[HSE06 on r²SCAN+rVV10 geometries] (Mg, Hf)-codoped w-AlN with Mg on 16.7% and Hf on 16.7% of cation sites, (0001) thin film, -2% epitaxial strain, one Al32Mg8Hf8N48 SQS supercell, lowest unconstrained path found for ferroelectric switching of 48 f.u.: calculated band gap (at the transition state) = 3.50 eV
[HSE06 on r²SCAN+rVV10 geometries] Pca2₁ HfO2 with Al on 6.25% and Nb on 6.25% of the cation sites, (001) thin film, -2% epitaxial strain, one Hf28Al2Nb2O64 SQS supercell, lowest unconstrained path found for ferroelectric switching of 32 f.u.: calculated band gap (at the transition state) = 4.69 eV
[HSE06 on r²SCAN+rVV10 geometries] wurtzite GaN with Sr on 16.7% of the cation sites and Ge on 16.7% of the cation sites, stress-free, one quasi-random Ga32Sr8Ge8N48 cell (remark: this method missed its lab check): calculated band gap (counting any defect levels) = 1.81 eV
[r²SCAN] (Ca, Nb)-codoped w-GaN with Ca on 25% and Nb on 12.5% of cation sites, zero external stress, random alloy modelled by one Ga30Ca12Nb6N48 SQS (remark: the same calculation in HSE06 missed its lab check): calculated band gap (counting any defect levels) = 1.59 eV
[HSE06 on r²SCAN+rVV10 geometries] antipolar orthorhombic Pbca ZrO2 with a gallium cation fraction of 12.5% and a compensating oxygen-vacancy concentration of 3.12% of O sites, film constrained in plane to the (111) net of the polar phase, biaxially strained by 0%, own lowest-energy orientation, alloy modeled by one Zr28Ga4O62 SQS (remark: not checked against measurements): calculated band gap (counting any defect levels) = 5.25 eV
[HSE06 on r²SCAN+rVV10 geometries] Pca2₁ Hf0.5Zr0.5O2 with Ge on 6.25% and Ce on 6.25% of the cation sites, fully relaxed, one Hf14Zr14Ge2Ce2O64 SQS, uniform shift-across (SA) switching path through Pbcm, O passing through the cation planes: calculated band gap (at the transition state) = 3.89 eV
[LDA] Pca2₁ ZrO2 with Si on 3.12% and Ce on 3.12% of the cation sites, zero external stress, random alloy modelled by one Zr30SiCeO64 SQS (remark: not checked against measurements): calculated band gap (counting any defect levels) = 2.08 eV
[r²SCAN+rVV10] polar orthorhombic (Pca21) ZrO2 with Y on 12.5% of the cation sites and compensating vacancies on 3.12% of the O sites, (001) film at -2% biaxial strain, one quasi-random Zr28Y4O62 cell (remark: not checked against measurements; a more distorted form of the stress-free polar phase is lower): calculated band gap (counting any defect levels) = 3.94 eV
[HSE06 on r²SCAN+rVV10 geometries] Al0.75Sc0.25N with dual cation substitution by Mg (4.17%) and Si (4.17%) in the layered-hexagonal (h-BN-type) phase, layers held planar, zero external stress, random alloy modelled by one Al32Sc12Si2Mg2N48 SQS (remark: this method missed its lab check): calculated band gap (counting any defect levels) = 3.16 eV
[HSE06 on r²SCAN+rVV10 geometries] P42/nmc HfO2 with S replacing 6.25% of the anions, Hf32O60S4 periodic cell, no epitaxial constraint, relaxed lattice (remark: not checked against measurements; the tetragonal cell is distorted, and is tetragonal only on average): calculated band gap (counting any defect levels) = 4.46 eV
[HSE06 on r²SCAN+rVV10 geometries] a bilayer of ZrSSe (S-Zr-Se from the bottom) on PtSe2 in AbC AbC stacking, sites lettered from the bottom, anions in capitals, strained to a common lattice (remark: not checked against measurements): calculated band gap = 1.07 eV
[HSE06 on r²SCAN+rVV10 geometries] zinc blende AlN with Be on 16.7% of the cation sites and Sn on 16.7% of the cation sites, stress-free, one quasi-random Al32Be8Sn8N48 cell (remark: this method missed its lab check): calculated band gap (counting any defect levels) = 3.56 eV
[HSE06 on r²SCAN+rVV10 geometries] tetragonal (P42/nmc) Hf0.5Zr0.5O2 with La on 6.25% of the cation sites and W on 3.12% of the cation sites, stress-free, one quasi-random Zr15Hf14La2WO64 cell (remark: not checked against measurements): calculated band gap (counting any defect levels) = 4.31 eV
[HSE06 on r²SCAN+rVV10 geometries] polar orthorhombic (Pca21) HfO2 with Lu on 6.25% of the cation sites and compensating vacancies on 1.56% of the O sites, clamped to the polar phase's (111) plane at -2% biaxial strain, in its own lowest orientation, one quasi-random Hf30Lu2O63 cell (remark: not checked against measurements): calculated band gap (counting any defect levels) = 4.90 eV
[r²SCAN] lanthanum-doped HfO2 in the polar Pca2_1 phase, La on 6.25% of cation sites with compensating V_O on 1.56% of O sites, film constrained in plane to the (001) net of the polar phase, biaxially strained by -2%, own lowest-energy orientation, alloy modeled by one Hf30La2O63 SQS (remark: not checked against measurements): calculated band gap (counting any defect levels) = 4.10 eV
[HSE06 on r²SCAN+rVV10 geometries] a (100) superlattice of rutile TiO2 and SnO2, 7 and 1 cation planes in turn, stress-free, space group P2/m (remark: not checked against measurements; the rutile cell can't hold a distortion that may lower it): calculated band gap = 3.43 eV
[DD-PBE0 on r²SCAN+rVV10 geometries] rock-salt-structured SrO with Sr-site Mg substitution (1 in 16 f.u.), unstressed R3m structure (remark: not checked against measurements): calculated band gap = 5.75 eV
[r²SCAN+rVV10] bilayer CaBr2 with CdI2-type layers stacked antiparallel in AbC AcB order, stacking order: bottom → top, anions: uppercase (remark: not checked against measurements): calculated band gap = 5.29 eV
[GGA-PBEsol] AlN with dual cation substitution by Ca (16.7%) and Zr (16.7%) in the layered-hexagonal (h-BN-type) phase, layers held planar, Al32Ca8Zr8N48 SQS supercell, one configuration, coherent with wurtzite (0001) at -2% biaxial strain (remark: the same calculation in HSE06 missed its lab check): calculated band gap (counting any defect levels) = 1.22 eV
[LDA] antipolar Pbca-ZrO2 with 6.25% of the host cations replaced by barium and 12.5% by niobium, zero external stress, random alloy modelled by one Zr26Nb4Ba2O64 SQS (remark: not checked against measurements): calculated band gap (counting any defect levels) = 2.45 eV
[r²SCAN+rVV10] bilayer of α-In2Se3-type Al2Se3 (fourfold side down) in AbBcA CbBaC stacking, stacking order: bottom → top, anions: uppercase (remark: not checked against measurements; rough, as the gap is nearly or fully closed): calculated band gap = 0.13 eV
[HSE06 on r²SCAN+rVV10 geometries] orthorhombic Pca2_1 Hf0.5Zr0.5O2 with Al and Sc on 3.12% and 3.12% of the cation sites and compensating V_O on 1.56% of the O sites, zero stress, single Hf15Zr15AlScO63 SQS, lowest-energy unconstrained switching path found, 32 f.u. reversed: calculated band gap (at the transition state) = 5.68 eV
[HSE06 on r²SCAN+rVV10 geometries] Mn-doped rocksalt ZnO with 33.3% of the cation sites substituted, zero external stress, random alloy modelled by one Zn32Mn16O48 SQS (remark: this method missed its lab check; a structure has almost no gap, so the k-mesh may be too coarse): calculated band gap (counting any defect levels) = 0.93 eV
[HSE06 on r²SCAN+rVV10 geometries] monoclinic HfO2 of space group P21/c doped with La at a 6.25% cation-site fraction and H at a 3.12% anion-site fraction, zero external stress, random alloy modelled by one Hf30La2O62H2 SQS (remark: not checked against measurements): calculated band gap (counting any defect levels) = 5.75 eV